- pseudomorphic Si0.5Ge0.5(001)-2×1 on the Si lattice (−2.0% strain), with co-adsorbed H on sites surrounding the reaction site, reaction SiH2Cl2(g) → SiH2Cl* + Cl* (dissociative adsorption; SiH2Cl goes to the Ge atom and Cl to the Si atom) at the two atoms of one dimer (bare Si and bare Ge), lateral cell area of 2.36 nm²: transition-state theory on r2SCAN+rVV10 (remark: this method missed its lab check on barriers; a barrierless path may exist; one random arrangement of the alloy) log10 of the rate constant in s⁻¹ from the adsorbed state at 800 °C 11.0, log10 of the rate constant in s⁻¹ from the adsorbed state at 1000 °C 11.1
- (2×1)-reconstructed Si(100) carrying one F on every dimer atom, etch step (*Si)SiF3 + *Si-F → *Si + *Si + SiF4(g) (SiF4 leaving, with a neighbour's F; once the site has reacted with 2 F2), A = 1.18 nm² per surface cell: transition-state theory on r2SCAN+rVV10 (remark: this method missed its lab check on barriers) base-10 logarithm of the rate constant over the barrier, in s⁻¹, at 25 °C -11.7, base-10 logarithm of the rate constant over the barrier, in s⁻¹, at 250 °C -0.8, base-10 logarithm of the rate constant over the barrier, in s⁻¹, at 600 °C 4.9
- amorphous SiO2 with 4.1 OH groups per square nanometer, reaction O-H* + (O)2SiCl2* → (O)3SiCl* + HCl (later ligand exchange; following O-H* + SiCl4 → O-SiCl3* + HCl and then O-H* + O-SiCl3* → (O)2SiCl2* + HCl; the grafted Si is bonded to two O of the surface), lateral cell area of 1.45 nm²: transition-state theory on RPBE//r2SCAN+rVV10 (remark: r2SCAN+rVV10 missed its lab check on barriers; a higher saddle may lie on the way; may be largely strain; one patch of a glass that a learned potential made) log k (base 10, s⁻¹), 100 °C -16.5, log k (base 10, s⁻¹), 200 °C -10.5, log k (base 10, s⁻¹), 300 °C -6.5, log k (base 10, s⁻¹), 400 °C -3.8